Task: estimate the DFT-r2SCAN result for Tm₂Pd₂In (#127).
Answer: enthalpy of formation -1.0 eV/atom

Q: What does DFT-r2SCAN give for Hf₃Se₄ (#65)?
A: The enthalpy of formation is -1.3 eV/atom.

Task: estimate the DFT-r2SCAN result for VFeCo₄Ga₂ (#123).
Answer: enthalpy of formation -0.3 eV/atom

Task: estimate the DFT-r2SCAN result for marcasite-type RuP₂ (#58).
Answer: enthalpy of formation -0.7 eV/atom

Q: What does DFT-r2SCAN give for Ho₃ScO₆ (#148)?
A: The enthalpy of formation is -3.9 eV/atom.

Task: estimate the DFT-r2SCAN result for SrCaGe (#62).
Answer: enthalpy of formation -0.7 eV/atom

Q: What does vdW-DF-cx give for SbSe₂ (#12)?
A: The enthalpy of formation is -0.2 eV/atom.

Task: estimate the r2SCAN+rVV10 result for BaCu₆As₂ (#123).
Answer: enthalpy of formation -0.3 eV/atom